Computed values

- MgO (magnesia), $\mathrm{N_{O}}$-$\mathrm{N_{O}}$ pair, charge -1, spin 1/2, about D2h symmetry, nucleus: Mg with 2 N at 2.09 to 2.10 Å and 4 O at 2.11 to 2.16 Å, 2.09 Å from the atom with the most spin, mean of 2 alike: DD-PBE0 on HSE06 geometries magnesium-25 quadrupole coupling constant eQV_zz/h 7.26 MHz, local spin population from Voronoi analysis -0.003 electrons
- wurtzite AlN (P63mc), Mg on Al's site next to Si on Al's site, charge +1, spin 1/2, about C1 symmetry, nucleus: Mg with 4 N at 1.98 to 2.24 Å, part of the defect, 2.24 Å from the atom with the most spin: DD-PBE0 on HSE06 geometries magnesium-25 quadrupole coupling constant eQV_zz/h 21.5 MHz, local spin population from Voronoi analysis 0.024 electrons